DFT results

Task: estimate the transition-state theory on optB88-vdW//r²SCAN+rVV10 result for the reaction [C4H10N]* + HfCl4 → Cl* + [C4H10N]HfCl3 at a full inhibitor layer of butylamine (bound by BuNH2 + OH* → C4H10N* + H2O; 4.2 per nm²) on amorphous HfO2 with 6.7 OH per nm² (1.19 nm² cell, gas at 10 Pa) (remark: not checked against measurements; one patch of a glass that a learned potential made; with estimated vibrations).
Answer: log10 of the net turnover frequency in s⁻¹ at 150 °C, neglecting competing reactions -0.7, log10 of the net turnover frequency in s⁻¹ at 250 °C, neglecting competing reactions -0.8 and log10 of the net turnover frequency in s⁻¹ at 350 °C, neglecting competing reactions -0.9